## ScTiMn<sub>4</sub> (space group F-43m, no. 216), spin arrangement: tetrahedral
PBEsol results
DOS within ~0.2 eV of E<sub>F</sub>: 1.507 states/eV per atom
maximum spin magnetic moment on a single atom: 0.022 μB
energy relative to the solution from a ferromagnetic initial guess: 4.408 meV per Mn atom

## gray As (space group R-3m, no. 166), pressurized to 2 GPa
rev-vdW-DF2 results
DOS within ~0.2 eV of E<sub>F</sub>: 0.059 states/eV per atom

## Nb<sub>6</sub>FeSb<sub>2</sub> (space group P-62m, no. 189), in the Nb<sub>6</sub>FeBi<sub>2</sub> lattice
LDA results
DOS within ~0.2 eV of E<sub>F</sub>: 0.775 states/eV per atom

## HfCu<sub>2</sub> (space group I4/mmm, no. 139)
r²SCAN results
DOS within ~0.2 eV of E<sub>F</sub>: 0.472 states/eV per atom
average Fermi velocity: 2.674 10⁵ m/s

## Co<sub>3</sub>Ru<sub>7</sub> (space group C2/m, no. 12)
WC results
DOS within ~0.2 eV of E<sub>F</sub>: 1.096 states/eV per atom

## TaNb<sub>6</sub>Au (space group Amm2, no. 38)
PBEsol results
DOS within ~0.2 eV of E<sub>F</sub>: 0.821 states/eV per atom

## CrFe<sub>5</sub>Al<sub>2</sub> (space group I4/mmm, no. 139)
r²SCAN results
remark: doubtful: it relaxed to a cell whose proportions differ from the given one's by over 8%
DOS within ~0.2 eV of E<sub>F</sub>: 0.556 states/eV per atom
spin polarization near the Fermi level: -0.27 %
isotropic shear modulus μ (Hill approximation): 64.75 GPa
Young's modulus E in the Hill approximation: 170.2 GPa
elastic stiffness constant C<sub>11</sub>: 321.4 GPa
elastic stiffness constant C<sub>12</sub>: 34.66 GPa

## Li<sub>7</sub>Au<sub>2</sub> (space group P-31m, no. 162)
r²SCAN results
DOS within ~0.2 eV of E<sub>F</sub>: 0.314 states/eV per atom

## L10 VRh
PBEsol results
DOS within ~0.2 eV of E<sub>F</sub>: 1.079 states/eV per atom
average Fermi velocity: 4.435 10⁵ m/s

## NbS<sub>2</sub> (space group R-3m, no. 166), +2.4% biaxial strain in (0001), no Poisson relaxation
GFN1-xTB (tight binding) results
DOS within ~0.2 eV of E<sub>F</sub>: 1.198 states/eV per atom
average Fermi velocity: 1.666 10⁵ m/s
energy relative to the unstrained structure: 6.226 meV/atom
half-trace of the in-plane stress tensor (compression negative): 2.068 GPa

## CrFePt6 (space group P4/mmm)
WC results
DOS within ~0.2 eV of E<sub>F</sub>: 1.214 states/eV per atom
spin polarization near the Fermi level: 32.73 %
maximum spin magnetic moment on a single atom: 3.349 μB

## AuAgPd<sub>2</sub>In<sub>2</sub> (space group P3m1, no. 156), +3% (0001) biaxial strain
TM results
DOS within ~0.2 eV of E<sub>F</sub>: 0.379 states/eV per atom

## Rh<sub>5</sub>Sn<sub>3</sub> (space group Cmmm, no. 65), -2.4% (001) biaxial strain
PBEsol results
DOS within ~0.2 eV of E<sub>F</sub>: 0.602 states/eV per atom
energy relative to the unstrained structure: 18.02 meV/atom
half-trace of the in-plane stress tensor (compression negative): -7.803 GPa

## TiPdAu<sub>6</sub> (space group C2/m, no. 12), under uniaxial strain of +1% in the [100] direction
PBEsol results
DOS within ~0.2 eV of E<sub>F</sub>: 0.608 states/eV per atom
energy relative to the unstrained structure: 0.481 meV/atom
uniaxial stress σ (positive in tension): 0.847 GPa

## Ag<sub>7</sub>Cu<sub>2</sub> (space group I4/mmm, no. 139)
r²SCAN results
DOS within ~0.2 eV of E<sub>F</sub>: 0.262 states/eV per atom

## Cu<sub>3</sub>Ag<sub>3</sub>Sn<sub>2</sub>Sb<sub>2</sub> (space group Pm, no. 6)
PBEsol results
remark: doubtful
DOS within ~0.2 eV of E<sub>F</sub>: 0.394 states/eV per atom

## Re<sub>3</sub>FePdNi<sub>3</sub> (space group P4mm, no. 99)
PBEsol results
DOS within ~0.2 eV of E<sub>F</sub>: 1.015 states/eV per atom
spin polarization near the Fermi level: -7.88 %
maximum spin magnetic moment on a single atom: 2.754 μB

## Pt<sub>2</sub>RuAl<sub>4</sub> (space group R3m, no. 160)
r²SCAN+rVV10 results
remark: doubtful: the average over energy may be far from the value at the Fermi level itself, and can even change the other way
DOS within ~0.2 eV of E<sub>F</sub>: 0.533 states/eV per atom

## UCo<sub>4</sub>Sn (space group F-43m, no. 216), under uniaxial strain of +1.5% in the [111] direction
WC results
DOS within ~0.2 eV of E<sub>F</sub>: 1.267 states/eV per atom

## Ta<sub>5</sub>Ag<sub>3</sub> (space group C2/m, no. 12), +1.6% (010) biaxial strain
r²SCAN results
DOS within ~0.2 eV of E<sub>F</sub>: 0.808 states/eV per atom
energy relative to the unstrained structure: 7.429 meV/atom
half-trace of the in-plane stress tensor (compression negative): 4.000 GPa

## RhAgNiAl<sub>5</sub> (space group P3m1, no. 156)
LDA+SOC results
DOS within ~0.2 eV of E<sub>F</sub>: 0.244 states/eV per atom

## Au<sub>4</sub>AgSb (space group C2/m, no. 12)
LDA results
DOS within ~0.2 eV of E<sub>F</sub>: 0.307 states/eV per atom

## SrCu (space group R-3m, no. 166), +1.5% (0001) biaxial strain
SCAN+rVV10 results
DOS within ~0.2 eV of E<sub>F</sub>: 0.549 states/eV per atom
average Fermi velocity: 5.331 10⁵ m/s

## hexagonal Co<sub>2</sub>Ge (space group P6<sub>3</sub>/mmc, no. 194)
BEEF-vdW results
DOS within ~0.2 eV of E<sub>F</sub>: 1.110 states/eV per atom